Calculated properties

MgNdNi₂P₂ in No. 164 by PBEsol+U → cell volume per atom 15.1 Å³/atom
Pu₂SOBr₂ in No. 115 by SevenNet-l3i5 (machine-learned potential) → cell volume per atom 22.2 Å³/atom